DFT results

Calculations on a hydroxyl's O at interstitial H (charge +1) in a-InGaZnO4 (cooling rate 3 K/ps) with r2SCAN (remark: such values missed their lab check; a learned potential made the glass; some sites include a lasting rearrangement of the glass) yield a size of the quadrupole coupling C_Q of ¹⁷O (mean over the 3 sites where it's bonded to 1 In, 1 Ga and 1 Zn) of 5.41 MHz, a mean magnitude of the ¹⁷O quadrupolar coupling constant C_Q over the 3 sites coordinated by 1 In and 1 Zn of 5.41 MHz and a mean magnitude of the ¹⁷O quadrupolar coupling constant C_Q over the 4 sites coordinated by 1 In and 2 Zn of 4.71 MHz.